Computed values

- SrPdIn [Pnma], (001) surface, ending in Sr over Pd: r2SCAN vacuum work function 2.6 eV
- orthorhombic GaPdY [No. 62], (1 0 0) face, terminated by Y over Y: r2SCAN vacuum work function 3.0 eV
- tetragonal In₂Cu₂Pd₂TiHf [No. 115], (1 0 1) face, terminated by 2 Cu over HfTi: r2SCAN vacuum work function 4.4 eV
- hexagonal InPtSc [No. 189], (112̄1) face, terminated by 2 Pt over 2 Sc: r2SCAN vacuum work function 4.0 eV
- monoclinic Pd₅B₂ [No. 15], (1 0 0) face, terminated by Pd over B: r2SCAN vacuum work function 4.1 eV
- tetragonal PtLaGe [No. 109], (1 0 1) face, terminated by a half-occupied layer of La over La and Ge: r2SCAN vacuum work function 2.3 eV
- spinel MnYb₂S₄, (1 1 0) face, terminated by 0.5 S (out of YbS₂) over YbMnS₂: r2SCAN vacuum work function 6.3 eV
- BaPdSn3 [I4mm], (101) surface, ending in Ba over Sn and Sn: r2SCAN vacuum work function 2.1 eV
- monoclinic CoNdC₂ [No. 9], (0 0 1) face, terminated by a half-occupied layer of Nd over C: r2SCAN vacuum work function 2.2 eV
- Ba2Pd5In4 [Fmmm], (111) surface, ending in Pd over Ba: r2SCAN vacuum work function 3.1 eV
- tetragonal Sr₅Si₃ [No. 140], (1 1 2) face, terminated by 2 Sr over Sr: r2SCAN vacuum work function 2.3 eV
- rhombohedral Ga₂Ti₅C₃ [No. 166], (0001) face, terminated by Ga over Ti and C: r2SCAN vacuum work function 4.5 eV